Simulation summary

Crystal & Space group & System & Method & Remark & net spin magnetization integrated over the cell [μB] & Largest local magnetic moment (spin contribution) [μB] \\
\hline
ordered SnS$_{1.75}$Se$_{0.25}$ & #8 & arsenic substitutional on sulfur (site 3 of 7), As doping level: 7.14% & r²SCAN+D3(BJ) & - & 1.001 & 0.268 \\
sphalerite-type CdTe & - & indium substitutional on cadmium, sublattice concentration 1/16 & DFT (PBEsol) & doubtful & 0.499 & 0.103 \\
ordered Hf$_{0.5}$Zr$_{0.5}$O$_2$ & #115 & neutral copper interstitial, supercell size: 24 atoms & DFT (PBEsol) & doubtful & 0.001 & 0.000 \\
MgZnSn2O6 & R3 & Cu substituting for Zn, 1 in 4 & DFT (PBEsol) & - & 1 & 0.626 \\
ordered Al$_{0.5}$Ga$_{0.5}$N & #156 & neutral aluminum vacancy (site 2 of 2), supercell size: 32 atoms & PW91 & - & 3 & 0.246 \\
ordered Ga$_{0.5}$Al$_{0.5}$P$_{0.375}$As$_{0.625}$ & #6 & neutral aluminum vacancy (site 4 of 4), supercell size: 32 atoms & DFT (LDA) & doubtful: the moment doesn't fit the electron count, so bands are partly filled on this k-mesh & 0.670 & 0.240 \\
argutite (GeO$_2$) & - & nitrogen substitutional on oxygen, sublattice concentration 1/16 & DFT (r2SCAN) & - & 1 & 0.666 \\
NaSr$_2$LaTi$_4$O$_{12}$ & #111 & neutral titanium-on-strontium antisite (20-fold site), supercell size: 40 atoms & DFT (PBEsol) & doubtful: the moment doesn't fit the electron count, so bands are partly filled on this k-mesh & 1.395 & 0.409 \\